GGA-PBEsol gives the (11-20) surface of PdNiIn2Bi in P3m1 (8.9 Å film) a density of states within about 0.2 eV of the Fermi level of 0.497 states/eV per atom. GGA-PBEsol predicts that the (100) surface of ScHfSn in P4/nmm (6.3 Å film) has a density of states within about 0.2 eV of the Fermi level of 1.282 states/eV per atom. HSE12 gives a (110)-oriented In2 Pd1 Sc1 surface in C2/m (d_slab = 9.0 Å) a density of states within about 0.2 eV of the Fermi level of 0.413 states/eV per atom. DFT-LDA predicts that the (100) surface of CoNi2Zn in I4/mmm (7.1 Å film) has a density of states within about 0.2 eV of the Fermi level of 1.413 states/eV per atom and a largest spin moment on one atom of 1.813 μB. GGA-PBEsol predicts that a (11-20)-oriented Au1 Bi1 In2 Sn1 surface in P3m1 (d_slab = 4.5 Å) (remark: doubtful) has a density of states within about 0.2 eV of the Fermi level of 0.437 states/eV per atom. HSE06 hybrid DFT predicts that a (110)-oriented Ga1 Ni2 Si1 surface in P4/mmm (d_slab = 7.9 Å) has a density of states within about 0.2 eV of the Fermi level of 0.369 states/eV per atom. HSEsol predicts that a (001)-oriented Pd12 W1 surface in Im-3 (d_slab = 7.3 Å) has a density of states within about 0.2 eV of the Fermi level of 0.497 states/eV per atom. GGA-PBEsol gives a (10-10)-oriented C14 CeOs2 surface in P63/mmc (d_slab = 4.6 Å) a density of states within about 0.2 eV of the Fermi level of 2.623 states/eV per atom. HSE06 hybrid DFT gives a (100)-oriented Ni2 Si2 Y3 surface in Immm (d_slab = 4.0 Å) a density of states within about 0.2 eV of the Fermi level of 0.766 states/eV per atom. GGA-PBEsol predicts that Mg4ZrAg5 in P4/mmm has a density of states within about 0.2 eV of the Fermi level of 0.458 states/eV per atom. mBEEF predicts that a (101)-oriented Ag1 Pd3 Ti2 surface in P4/mmm (d_slab = 11.0 Å) has a density of states within about 0.2 eV of the Fermi level of 0.937 states/eV per atom. HSE12+SOC predicts that PtSTe in P21/m has a density of states within about 0.2 eV of the Fermi level of 0.149 states/eV per atom. r2SCAN meta-GGA predicts that the (100) surface of CoCuAl in P21/m (15.4 Å film) has a density of states within about 0.2 eV of the Fermi level of 0.465 states/eV per atom, a spin polarisation near the Fermi level of -35.23 % and a largest spin moment on one atom of 1.790 μB. HISS gives the (110) surface of Nb3Cr in Fm-3m (4.5 Å film) a density of states within about 0.2 eV of the Fermi level of 0.885 states/eV per atom. HSE06 hybrid DFT predicts that a (110)-oriented Ga2 La1 Y1 surface in P4/mmm (d_slab = 20.5 Å) has a density of states within about 0.2 eV of the Fermi level of 0.401 states/eV per atom. GGA-PBEsol predicts that a (001)-oriented Sb3 Se2 Te2 surface in C2/m (d_slab = 14.3 Å) has a density of states within about 0.2 eV of the Fermi level of 0.439 states/eV per atom. BEEF-vdW predicts that the (100) surface of Ca2Pt2In in C2/c (14.5 Å film) has a density of states within about 0.2 eV of the Fermi level of 0.482 states/eV per atom. r2SCAN meta-GGA gives a (100)-oriented Ag1 Mg1 Sr1 surface in P4/nmm (d_slab = 6.8 Å) a density of states within about 0.2 eV of the Fermi level of 0.651 states/eV per atom. DFT-LDA predicts that a (101)-oriented Mg5 Y1 surface in P4/mmm (d_slab = 13.3 Å) has a density of states within about 0.2 eV of the Fermi level of 0.745 states/eV per atom. GGA-PBEsol predicts that the (110) surface of ScZrAl in I4mm (11.1 Å film) has a density of states within about 0.2 eV of the Fermi level of 1.070 states/eV per atom. vdW-DF-C09 predicts that a (100)-oriented Ag1 Cu1 surface in P4/nmm (d_slab = 7.1 Å) has a density of states within about 0.2 eV of the Fermi level of 0.330 states/eV per atom. HSE06 hybrid DFT predicts that Ta4W3 in Cm has a density of states within about 0.2 eV of the Fermi level of 0.626 states/eV per atom. r2SCAN meta-GGA gives Co1 Mg1 Zr1 in Cmcm a density of states within about 0.2 eV of the Fermi level of 0.621 states/eV per atom. GGA-PBEsol predicts that a (11-20)-oriented C1 Hf6 Sn1 surface in R-3 (d_slab = 8.5 Å) has a density of states within about 0.2 eV of the Fermi level of 0.946 states/eV per atom.